Simulation summary

Crystal; Space group; Case; Theory; Remark; Result
CsGaSe3; P2_1/c, no. 14; hydrogen interstitial defect (H_i); r2SCAN+rVV10 with HSE06 band edges; -; "trap level E_t − E_v (0/1-) 1.11 eV; trap depth E_c − E_t (0/1-) 1.62 eV"
Cu2In2Se3S; C2, no. 5; indium vacancy (V_In); r2SCAN with HSE06 band edges; further charges may be stable; "number of unpaired electrons (q = 0) 1; number of unpaired electrons (q = -1) 0.00; number of unpaired electrons (q = -3) 0.00"
CaIr2P2; P3_221, no. 154; (10-10) face, P termination above Ir, from the bulk band edges; HSE06; -; E_vac − E_CBM 4.26 eV
Cs3Pr2PmS6; C2/m, no. 12; promethium on the praseodymium site (Pm_Pr); r2SCAN+rVV10 with HSE06 band edges; 4f levels left out; "trap level E_t − E_v (2+/1+) 0.00 eV; trap depth E_c − E_t (2+/1+) 3.00 eV; trap level E_t − E_v (1+/0) 0.12 eV; trap depth E_c − E_t (1+/0) 2.89 eV"
LaMg11Ag; C2/m, no. 12; (010) face, half a plane of Mg termination above 2 Mg and 2 Mg; r2SCAN; -; displacement of surface magnesium atoms away from the middle of the slab -0.54 Å
hexagonal RbMgF3; P6_3/mmc, no. 194; excess electron self-trapped as a small polaron; r2SCAN; no self-trapped carrier was found; polaron binding energy 0.00 eV
Ca2PtSnO6; P2_1/c, no. 14; lanthanum atom occupying a calcium lattice site (La_Ca); r2SCAN with HSE06 band edges; further charges may be stable; "trap level E_t − E_v (1+/0) 2.26 eV; trap depth E_c − E_t (1+/0) 0.49 eV"
zinc blende ZnSe; F-43m, no. 216; aluminum–aluminum defect pair (Al_Zn–Al_Zn); r2SCAN; -; lowest total energy found for defects 5.67 Å apart minus that of the nearest pair in the +2 charge state -0.13 eV
Cu2CdSiS4; Pmn2_1, no. 31; neutral copper vacancy (V_Cu), Cu-rich chemical potentials; r2SCAN; -; unrelaxed formation energy E_f 0.70 eV
orthorhombic Ca2Si; Pnma, no. 62; hydrogen interstitial defect (H_i), Δμ at the growth limit of lowest defect ΔH_f; r2SCAN with HSE06 band edges; -; "E_f(q = +1, E_F = E_VBM) 0.61 eV; E_f(q = -1, E_F = E_VBM) 1.19 eV"
CaTe2; Pa-3, no. 205; hydrogen interstitial defect (H_i), Δμ at the growth limit of lowest defect ΔH_f; r2SCAN+rVV10 with HSE06 band edges; further charges may be stable; defect formation energy with E_F halfway between the VBM and CBM 1.71 eV
Bi2Se3; C2/m, no. 12; (001) face, 2 Se termination above Bi, from the bulk band edges; HSE06; -; E_vac − E_CBM 5.16 eV
beta-Ga2O3; -; lithium–nitrogen defect pair (Li_i–N_O); r2SCAN; -; "association energy (N_O^1+ + Li_i^1+ → (N_O-Li_i)^2+, isolated defects minus complex) -0.18 eV; association energy (N_O^0 + Li_i^1+ → (N_O-Li_i)^1+, isolated defects minus complex) 0.02 eV; association energy (N_O^1- + Li_i^1+ → (N_O-Li_i)^0, isolated defects minus complex) 0.56 eV"
Ba12FeSi3S20; Pm, no. 6; (010) face, 2 Ba termination above 2 S, from the bulk band edges; HSE06; -; valence band maximum below the vacuum level 3.75 eV
Au4SnSb3; Pm-3m, no. 221; (111) face, 4 Au termination above SnSb3; r2SCAN; -; E_vac − E_F 4.46 eV
K4Er3ScO8; R-3m; K on Er's site; r2SCAN with HSE06 band edges; further charges may be stable; emission FWHM at room temperature for electron capture in charge state -1 0.64 eV